First-principles data

the gas-phase dissociation HfClBr3⁺ → HfClBr2 + Br⁺ was studied in ωB97M-V//ωB97X-D3(BJ) (remark: not checked against measurements), where its energy of dissociation at 0 K equals 5.65 eV.